Computed values

Task: estimate the r²SCAN result for orthorhombic Ag5Al6 (Immm, no. 71).
Answer: density of states within about 0.4 eV of the Fermi level 0.295 states/eV per atom

Task: estimate the EAM (force field) result for orthorhombic Ag2AlCu4 (Imm2, no. 44) (remark: doubtful: it relaxed to a cell whose proportions differ from the given one's by over 8%).
Answer: shear modulus (Hill average) 22.14 GPa, Young's modulus (Hill average) 62.24 GPa, Poisson's ratio (Hill average) 0.406, longitudinal speed of sound in a polycrystal 4.133 km/s, transverse speed of sound in a polycrystal 1.644 km/s and elastic Debye temperature 228.0 K

Q: What does HSE give for monoclinic Cu2GeS2Se (Cc, no. 9)?
A: The theoretical band gap is 0.99 eV.

Task: estimate the PET-OMat-S (machine-learned potential) result for monoclinic C2N3Ti8 (C2/m, no. 12) ((001)-plane biaxial strain: +1.5%).
Answer: volume 12.2 Å³ per atom